First-principles data

monoclinic HfO$_{2}$, F–Y complex (F$_{\mathrm{O}}$–Y$_{\mathrm{Hf}}$), charge -1, spin 1/2, on the O site with 3 Hf at a mean 2.08 Å, about C1 symmetry, nucleus: Y with 6 O at 2.15 to 2.33 Å and 1 F at 2.24 Å, part of the defect, 4.22 Å from the atom with the most spin by PBEsol on HSE06 geometries -> ∫(ρ↑ − ρ↓) dV over the atom's Voronoi cell 0.001 electrons
amorphous oxide with a metal composition of In:Ga:Zn = 1:1:4, O atom (bonded to 1 In and 2 Zn; 2.94 Å from the defect) at an O vacancy holding one H (charge -1; as H on metal; the missing O was bonded to 1 Ga and 2 Zn; nearest metals Ga at 1.6 Å, Zn at 1.7 Å, Zn at 2.3 Å, Zn at 3.1 Å and Zn at 3.2 Å) by DFT (r2SCAN) (remark: such values missed their lab check; a learned potential made the glass; metals trap two of the electrons, and in HSE06 such forms are almost never as stable as charge +1) -> ¹⁷O quadrupole coupling C_Q (eQV_zz/h) 4.58 MHz, quadrupolar asymmetry parameter η$_{Q}$ 0.03
SiH$_{2}$CH$_{3}$–H bond-breaking step SiH$_{3}$CH$_{3}$* → SiH$_{2}$CH$_{3}$* + H* on Si-terminated t-MoSi$_{2}$(112) with 2.4 (CH$_{3}$)$_{3}$CN nm⁻² preadsorbed, simulation cell of 1.65 nm² in the surface plane by RPBE//rev-vdW-DF2 (remark: the clean surface's cell may differ in width; it binds differently on the clean surface) -> change in apparent activation energy relative to the clean surface, both measured from the gas phase 1.36 eV
trivalent Si center back-bonded to two Si atoms and one O atom near the Si(001)/HfSiO$_{4}$ interface, 0.7 Å into the Si from interface 1, the upper (001) face of Si against HfSiO4, total charge 0, reaction: among the atoms of Si• + HCl, a step that breaks O-Hf and O-H and forms Si-H and Si-Cl by DFT (r2SCAN) (remark: one path at one site in one model; the start was held apart, and is no minimum; not checked against measurements) -> energy of the final state relative to the initial state -0.88 eV
F(ads) on the (Co,Si)-terminated (100) face of CoSi, 1.3 F atoms per nm², energetically preferred site by rev-vdW-DF2 -> largest atomic displacement in the host lattice 0.15 Å, host strain energy E$_{strain}$ 0.11 eV
aqueous oxidation of the Ge-Ge bond of Ge(OGeH3)2(GeH3)-GeH3 (a cluster model of germanium under its native oxide) by peracetic acid, microsolvated by 3 additional H2O, c(etchant) = 1 mol/L, oxidation in multiple steps by ωB97M-V/SMD//B3LYP-D4 (remark: this method missed its lab check; probably too high, as this functional overestimates saddles with a long O-O bond; ωB97M-V's barriers for Ge and SiGe are far above those from measured etch rates) -> ΔG‡ component at 25 °C from the electronic energy in vacuum 33.8 kJ/mol, contribution of implicit solvation to the free energy of activation at 25 °C 4.9 kJ/mol, ΔZPE term of the free-energy barrier ΔG‡ at 25 °C 0.4 kJ/mol, ΔH$_{therm}$ contribution to ΔG‡(25 °C) 1.7 kJ/mol, entropy correction (-TΔS) to the Gibbs activation energy at 25 °C 56.7 kJ/mol
gaseous PH2(SH), name: (sulfanyl)phosphine by G0W0@ωB97X-D3(BJ)//ωB97X-D3(BJ) -> IE of occupied level 1, numbered from the top with degenerate levels merged 10.0 eV, IE of occupied level 2, numbered from the top with degenerate levels merged 10.1 eV, IE of occupied level 3, numbered from the top with degenerate levels merged 13.1 eV, IE of occupied level 4, numbered from the top with degenerate levels merged 14.2 eV, IE of occupied level 5, numbered from the top with degenerate levels merged 14.4 eV, IE of occupied level 6, numbered from the top with degenerate levels merged 20.0 eV
amorphous oxide with a metal composition of In:Ga:Zn = 1:2:1, Zn atom (bonded to 4 O at 1.93 to 1.98 Å) (the lower in coupling of 2 such), non-defective cell, melt-quench realization 7 by HSE06 on r2SCAN geometries (remark: such values missed their lab check; a learned potential made the glass) -> zinc-67 quadrupolar coupling C_Q -15.9 MHz